With DFT (PBEsol), we obtain for Pt$_2$Ni$_8$Ga (space group C2/m) a lowest optical phonon at the zone centre (negative if imaginary) of 109.1 cm⁻¹.

Calculations on the (010) face of LaYIrGa (space group Amm2) (slab thickness = 10.4 Å) with optB86b-vdW (remark: doubtful: it includes the strain energy of another functional's geometry) yield a surface energy of 1.2 J/m2.

With DFT (PBEsol), we obtain for a (101) film of Ru2PtAl3 (about 11 Å thick ({310} on the underlying cubic axes)) a calculated band gap of 0.0 eV.

With DFT-LDA, we obtain for the point defect V$_{\mathrm{Sn}}^{×}$ (site 2 of 3) in Sn$_3$Ge$_8$C$_3$ (space group Cm) (pure-element reservoirs, 42-atom supercell) (remark: doubtful: it includes the strain energy of another functional's geometry) a formation energy of 1.9 eV.

With r2SCAN meta-GGA, we obtain for the point defect V$_{\mathrm{Cu}}^{×}$ in Ir$_2$CuAl$_4$ (space group R$\bar{3}$m) (supercell size: 49 atoms) a density of states within about 0.4 eV of the Fermi level of 0.265 states/eV per atom.

With r²SCAN+D3(BJ)-ATM, we obtain for Ta substituting for V in Ca3V2O8 (space group C2/m) (1 in 8) (remark: doubtful: it includes the strain energy of another functional's geometry) a substitution energy of -0.6 eV.

Calculations on the (11$\bar{2}$0) face of MnNiF$_6$ (space group R$\bar{3}$) (slab thickness = 9.9 Å) with r2SCAN meta-GGA yield a net magnetic moment of 0.6 μB/atom.

With r2SCAN meta-GGA, we obtain for Ge substituting for P (site 2 of 2) in Al7P4As3 (space group R3) (1 in 12) a substitution energy of 2.6 eV.

Calculations on SrMnTeO6 (space group P312) with HSE06 hybrid DFT yield a lattice constant a of 5.060 Å and a lattice constant c of 5.432 Å.

Calculations on the (110) surface of K3NbSe2Te2 (space group Fmm2) (20.2 Å film) with DFT (PBEsol) yield an electron affinity of 3.8 eV.

Calculations on La$_2$AsSb (space group P4/mmm) with r2SCAN meta-GGA yield a volume of 33 Å³/atom.

With HSE06 hybrid DFT, we obtain for the point defect Co$_{\mathrm{Si}}$ (site 7 of 10) in SnGeSi$_{10}$ (space group Pmm2) (1/20 substitution) (remark: doubtful: it includes the strain energy of another functional's geometry) a substitution energy of 2.3 eV.

Calculations on the (110) face of Y$_3$Zn$_2$Ga (space group P4/mmm) (slab thickness = 9.9 Å) with r2SCAN meta-GGA yield a density of states within about 0.2 eV of the Fermi level of 0.971 states/eV per atom.

Calculations on the (10$\bar{1}$0) face of Ti$_6$AuAs$_2$ (space group P$\bar{6}$2m) (slab thickness = 18.2 Å) with r2SCAN meta-GGA yield a density of states within about 0.2 eV of the Fermi level of 0.968 states/eV per atom.

With DFT (PBEsol), we obtain for the point defect Au$_{\mathrm{Ir}}$ in CaIr$_4$Zn$_8$ (space group I4/mmm) (25% Au-doped) a density of states within about 0.4 eV of the Fermi level of 0.390 states/eV per atom.

Calculations on the point defect Al$_{\mathrm{In}}$ in In$_3$Se$_4$ (space group P$\bar{4}$3m) (4.17% Al-doped) with DFT (PBEsol) yield a lattice constant a of 5.937 Å, a mean distance from the doped site to its 4 nearest neighbours of 2.417 Å and a change in volume per atom of -0.750 %.